First-principles data

Formula	Space group	System	Functional	Remark	Result
InAlPSb	P-4m2	on the lattice of GaAlPSb	DFT (r2SCAN)	-	elastic stiffness c33 121.5 GPa; elastic stiffness c44 37.10 GPa; Voigt-Reuss-Hill Poisson ratio ν_VRH 0.356; longitudinal acoustic velocity (polycrystalline average) 5.245 km s⁻¹; isotropic aggregate V_S 2.481 km s⁻¹; Debye temperature from elastic constants 286.1 K
GdAgOSe	P4/nmm	+3% biaxial strain in the (001) plane	hybrid DFT (HSE06)	-	largest local spin magnetic moment μ_spin 6.850 μ_B
ordered AlSb₀.₅As₀.₅	R3̄m	-	DFT (r2SCAN)	doubtful: the gap is so narrow that the bands may be inverted	m_e* 0.20 m0
C₁₂H₁₄Cl₂P₂O₈	P1̄	-	r²SCAN+D3(BJ)	-	theoretical E_gap 3.4 eV
InScTe₂	R3̄m	-	MACE-MPA-0 (machine-learned potential)	-	elastic stiffness c44 21.95 GPa; Voigt-Reuss-Hill Poisson ratio ν_VRH 0.218; longitudinal acoustic velocity (polycrystalline average) 3.108 km s⁻¹; isotropic aggregate V_S 1.866 km s⁻¹; Debye temperature from elastic constants 195.2 K
TiPt2Al4	R-3m	-	vdW-DF-C09	-	theoretical E_gap 0.0 eV
Cu₂FeNi₉	P4/mmm	+1.2% uniaxial strain parallel to [001]	mTASK	-	magnetic moment 0.8 μB per atom
Au₄Cu₃Mn₂	C2/m	-	PET-OMat-S (machine-learned potential)	-	wavenumber of the lowest-lying optical phonon at the Brillouin zone centre (negative if imaginary) 53.42 cm-1
MoSnV₂	Ama2	biaxially strained by +1.5% in the (010) plane	LAK	doubtful: the average over energy may be far from the value at the Fermi level itself, and can even change the other way	electronic density of states near the Fermi level (within about 0.2 eV) 0.484 states/eV per atom
Ag₂BGaSe₄	Aem2	-	DFT (PBEsol)	doubtful: the gap is so narrow that the bands may be crossed or inverted	theoretical E_gap 0.1 eV
BiPSe₃	P2₁/m	using the BiAsSe₃ cell parameters	DFT (r2SCAN)	doubtful	reciprocal of the direction-averaged inverse hole effective mass 0.411 m0
CdCu₂O₄Zn	Pmmm	-	TASK	-	optical reflectivity at a wavelength of 589 nm 16.91 %; optical constant n at 589 nm 2.030; imaginary refractive index (589 nm) 0.769; optical constant n at 193 nm 1.571; imaginary refractive index (193 nm) 0.635
Rb2TeCl4Br2	I4/mmm	on the lattice of Cs2TeCl4Br2	DFT (r2SCAN)	-	reciprocal of the direction-averaged inverse hole effective mass 1.437 m0
Pb₂SeSn₂Te₃	P3m1	using the Sn₂Hg₂SeTe₃ cell parameters	hybrid DFT (HSE06)	-	theoretical E_gap 0.0 eV
ZrTa3C2	C2/m	-	PET-MAD-S 1.6 (machine-learned potential)	-	formation energy from the elements -0.7 eV/atom
HP1-S₂Si	-	-	GLLB-SC	-	reciprocal of the direction-averaged inverse hole effective mass 1.733 m0
V4GaGe	P4/mmm	-	DFT (PBEsol)	-	electronic density of states near the Fermi level (within about 0.2 eV) 0.774 states/eV per atom
MoS₃	P6₃	-	DFT (r2SCAN)	doubtful	reciprocal of the direction-averaged inverse hole effective mass 3.053 m0
Cd₃I₃Sb	Pm	-	LAK	doubtful: it includes the strain energy of another functional's geometry	formation energy from the elements -0.7 eV/atom
BPt₆Zr₂	Fm3̄m	-	DFT (PBEsol)	-	formation energy from the elements -0.8 eV/atom
BaMgPb	P4/nmm	-	HISS	-	elastic stiffness c33 46.98 GPa; elastic stiffness c44 19.75 GPa; Voigt-Reuss-Hill Poisson ratio ν_VRH 0.211; longitudinal acoustic velocity (polycrystalline average) 3.183 km s⁻¹; isotropic aggregate V_S 1.926 km s⁻¹; Debye temperature from elastic constants 195.6 K
Nb₃Ru₄Zn	R3̄m	-	DFT (PBEsol)	-	electronic density of states near the Fermi level (within about 0.2 eV) 0.539 states/eV per atom; Hill shear modulus 95.17 GPa; VRH Young's modulus 253.3 GPa; elastic stiffness c11 379.7 GPa; elastic stiffness c12 181.2 GPa; elastic stiffness c13 184.2 GPa
Al₂YZn₃	Cmmm	using the YCu₃Al₂ cell parameters	BEEF-vdW	-	electronic density of states near the Fermi level (within about 0.2 eV) 0.433 states/eV per atom
CoCu	P3̄m1	at 5 GPa	DFT (PBEsol)	-	a 2.458 Å; c lattice constant 12.14 Å; D_calc 9.607 g/cc; average nearest-neighbor distance 2.433 Å; minimum first-shell distance around Co 2.408 Å; longest Co–X distance (X = first-shell neighbor) 2.499 Å
Ba3Sr5Mg	Imm2	-	DFT (r2SCAN)	-	longest Mg–X distance (X = first-shell neighbor) 3.948 Å
AsCu₃S₄	Pm	-	DFT (PBEsol)	-	electronic density of states near the Fermi level (within about 0.4 eV) 0.478 states/eV per atom; ΔE vs. Pmn21 order 73.24 meV/atom
C24H22N2O4	P-1	-	HSE06+D3(BJ)	-	wavenumber of the lowest-lying optical phonon at the Brillouin zone centre (negative if imaginary) 22.67 cm-1
Se₇TeVW₃	P3m1	-	r²SCAN+rVV10	-	magnetic moment 0.1 μB per atom
Cs₃FH₂	Cmcm	-	SevenNet-0 (machine-learned potential)	-	cell volume per atom 32 Å^3/atom
Co₂ScSn	P4/mmm	P4/mmm-ordered, unlike-pair fraction 33%	hybrid DFT (HSE06)	doubtful: it includes the strain energy of another functional's geometry	ΔE vs. Fm3̄m order 214.0 meV/atom
Co₅Si₆	Immm	-	PET-OMat-S (machine-learned potential)	without LO-TO splitting	highest-frequency Γ mode without LO–TO splitting 393 cm-1
AlB₃NP₃	Amm2	-	GFN1-xTB (tight binding)	without LO-TO splitting	highest-frequency Γ mode without LO–TO splitting 778 cm-1